First-principles data

Task: estimate the rev-vdW-DF2 result for the band of the bend of OH bonded to Si (mixed with the Si-O stretch of OH bonded to Si; motion of the slab's own bonds; 2 modes per cell) at the reacting site before the step O-H* + HfBr4 → O-HfBr3* + HBr on (101)-oriented alpha-cristobalite SiO2 with 4.9 Q3 Si-OH surface sites per nm² (supercell cross-section 1.6 nm²) (remark: not checked against measurements).
Answer: infrared intensity per cell for polarization perpendicular to the surface 22 km/mol